We ran r2SCAN on Mg2YAg [F-43m] and found that its density of states within about 0.2 eV of the Fermi energy is 0.535 states/eV per atom, its average electron speed at the Fermi level is 4.655 10⁵ m/s, its direction-averaged Drude plasma frequency is 3.850 eV and its mean ρ0 × λ over crystal directions is 18.38 10⁻¹⁶ Ω m².

We ran PBEsol on AlLaAg2 [#166] and found that its density of states within about 0.2 eV of the Fermi energy is 0.557 states/eV per atom, its average electron speed at the Fermi level is 4.858 10⁵ m/s, its Voigt–Reuss–Hill shear modulus is 24.42 GPa, its E_Hill is 65.48 GPa, its C11 is 129.3 GPa and its C12 is 60.15 GPa.